Computed values

At the r2SCAN-D4/SMD//B3LYP-D4 level, the aqueous cleavage of the Ge-H bond of GeH(SiH3)2-H (a cluster model of SiGe) by acid hydrolysis with H3O⁺ (3 further explicit waters, etchant at 1 mol/L, direct path with no adduct) (remark: this method missed its lab check) shows a Gibbs energy of the reactant complex relative to the separated reactants (25 °C) of 35.6 kJ/mol, a Gibbs energy of the transition state relative to the separated reactants (Ge-O forms, Ge-H breaks and 2 H transfers, 25 °C) of 137.9 kJ/mol and a Gibbs energy of the product complex relative to the separated reactants (25 °C) of 33.2 kJ/mol.

At the DFT (r2SCAN) level, Sᵢ migration in tetragonal O₂Ru (space group P4₂/mnm) (remark: not checked against measurements; run without spin, though r2SCAN would give the crystal moments; a lower path may have been missed) shows a migration barrier for diffusion in three dimensions (without zero-point energy) of 1.74 eV and a migration barrier for diffusion in three dimensions (with zero-point energy) of 1.68 eV.

According to PBEsol + Kubo-Greenwood, randomly placed Ti atoms on Zr sites in ZrN (space group Fm-3m) (12.0 per 100 lattice sites, or 24% of the Zr sites, atoms at rest, averaged over directions) has a residual resistivity of 4.6 μΩ cm and a residual resistivity per defect concentration of 0.38 μΩ cm per % of sites.

According to HSE06 (relaxed in HSE06), Cl interstitial in amorphous In-Zn-O (In:Zn = 1:2) (mean over sites) (remark: a learned potential made the glass; not checked against measurements; a lower hop is often missed; one hop doesn't show how mobile it is; the sites that gave a value needn't be typical) has a lowest single-hop barrier (charge -1, Cl moves to another place) of 1.04 eV.

According to HSE06 on r2SCAN geometries, GaP (space group F-43m) doped with 7.7×10²⁰ cm⁻³ Zn occupying 3.12% of the Ga sublattice (periodic array of neutral dopants, at the undoped r2SCAN lattice, no spin-orbit coupling) (remark: this method missed its lab check) has a computed change in the band gap (undoped host with as many holes in jellium) of 0.001 eV, an optical effective mass (undoped host with as many holes in jellium) of 0.449 m_e and a unscreened plasma energy (undoped host with as many holes in jellium) of 1.54 eV.

According to r2SCAN+rVV10, ZrO₂ in the tetragonal P42/nmc structure with V replacing 6.25% of the cations and N replacing 3.12% of the anions (stress-free, one quasi-random Zr30V2O62N2 cell) (remark: not checked against measurements) has a shortest edge of the pseudocubic cell of 5.074 Å, a middle edge of the pseudocubic cell of 5.077 Å and a longest edge of the pseudocubic cell of 5.215 Å.

According to binary-encounter-Bethe (BEB) theory on Hartree-Fock orbitals with an ωB97M-V threshold, gaseous ScI2 (name: scandium diiodide) (remark: not checked against measurements; its ionization threshold is unsure) has a peak total electron-impact ionization cross section of 14.8 Å² and an electron energy at the peak of the ionization cross section of 53 eV.

According to ωB97M-V/SMD//B3LYP-D4, H₃O⁺-assisted hydrolysis of In(OH)₂(H₂O)–AsH₂ (a cluster mimicking InAs) at the In–As bond in water (3 further explicit waters, etchant at 1 mol/L, hydrolysis) (remark: this method missed its lab check; includes the metal's uptake of water; the metal may hold too few waters) has an electronic energy of the first transition state relative to the separated reactants (3 H transfers) of -7.5 kJ/mol.

According to hybrid DFT (HSE06), Pt on Ge's site in Ge4Se3S (space group P-1) (an ordered alloy, on the 2i site with 1 S + 2 Se neighbours at a mean 2.53 Å) has a distance from the Pt atom to its nearest neighbour, S (charge +1) of 2.48 Å, a displacement of the Pt atom from the lattice site (charge +1) of 0.92 Å, a distance from the Pt atom to its nearest neighbour, S (charge 0) of 2.39 Å, a displacement of the Pt atom from the lattice site (charge 0) of 1.37 Å, a distance from the Pt atom to its nearest neighbour, Se (charge -2) of 2.46 Å and a displacement of the Pt atom from the lattice site (charge -2) of 0.97 Å.

At the HSE06 on r2SCAN geometries level, an O atom (bonded to 3 In and 1 Ga at 2.07 to 2.57 Å) in amorphous InGaZnO_x (In/Ga/Zn molar ratio 3/1/1) (defect-free, quenched sample 7) (remark: such values missed their lab check; a learned potential made the glass; the sign means little, as η is near 1) shows a quadrupole coupling C_Q of ¹⁷O of 3.35 MHz.

At the PBEsol ΔSCF on r2SCAN+rVV10 geometries level, a surface O atom (bonded to 2 La, and to Zr of the adsorbate; 0.2 Å below the adsorbate-free surface's top heavy atom) beside the adsorbed product of the step O-Zr(NMe2)3* + H2O → O-Zr(NMe2)2(OH)* + HNMe2 (earlier: Zr(NMe2)4 binds at O-H and loses NMe2 as HNMe2) on hydroxylated hexagonal La2O3(0001), with 10.0 OH per nm² (coverage 0.83 per nm²) (remark: its lab check passed, but had no case like this; one of several forms of this termination; the surface is metastable, as it has a lower form; the substrate's O line converged slowly; the product may have lower forms; a little less sure, as it converged slowly) shows a core-level O 1s binding-energy shift (relative to the substrate's own line) of 0.27 eV.

According to DFT (r2SCAN), a near-interface oxygen vacancy in the Al₂O₃/As-terminated In₀.₅Ga₀.₅As(001) stack (1.8 Å into the amorphous Al2O3 from interface 1, the upper As-terminated (001) face of In0.5Ga0.5As against Al2O3, total charge +2, reaction: H in the O vacancy + H on a nearby anion → the vacancy + H2) (remark: one path at one site in one model; the H2 is bound to the site; not checked against measurements) has a reverse barrier of 0.32 eV.

At the HISS level, Sn on Si's site next to Zn on Si's site in diamond cubic Si (space group Fd-3m) (net spin 1 μB at charge -1 and 0 μB at charge -2) (remark: such values missed their lab check) shows a relaxation energy (charge -1, from the geometry of charge -2) of 0.16 eV, a Huang Rhys factor (charge -1, from the geometry of charge -2) of 6.9, an effective phonon energy (charge -1, along the -1/-2 configuration coordinate) of 23 meV, a relaxation energy (charge -2, from the geometry of charge -1) of 0.17 eV, a Huang Rhys factor (charge -2, from the geometry of charge -1) of 6.7 and an effective phonon energy (charge -2, along the -1/-2 configuration coordinate) of 25 meV.

According to HSE06 on r2SCAN geometries, a Ga atom (bonded to 4 O; 3.96 Å from the defect) at interstitial H (charge -1; as a hydroxyl; nearest metals Ga at 2.6 Å, Ga at 2.6 Å, Ga at 2.8 Å, Ga at 3.4 Å and Zn at 3.4 Å) in amorphous InGaZnO_x (In/Ga/Zn molar ratio 2/3/1) (remark: such values missed their lab check; a learned potential made the glass; it may ionize in a larger cell; metals trap two of the electrons, and in HSE06 such forms are almost never as stable as charge +1) has a quadrupole coupling C_Q of ⁷¹Ga of 17.8 MHz.

At the r2SCAN + T-matrix and Boltzmann transport level, a substitutional Zn impurity in cubic C (space group Fd-3m) (neutral, 2 unpaired electrons, 1e20 defects/cm³) (remark: this method missed its lab check; leaves out scattering by the defect's spin or reorientation; rough, as its spin state depends on the k-points) shows a lattice thermal conductivity at 300 K (with only the defect's mass change) of 630 W/(m K) and a lattice thermal conductivity at 300 K (with only the defect's force-constant change) of 330 W/(m K).

At the DFT-PBEsol level, the band of the Mo-F stretch of F bonded to Mo and W (4 modes per cell) at the reacting site before the step WF5* → WF4* + F* (earlier: WF6 dissociates at its bond to F) on Mo(110) with no preadsorbed species (1.1 nm² cell) (remark: not checked against measurements) shows an infrared intensity (per cell, field normal to the surface) of 6.2 km/mol.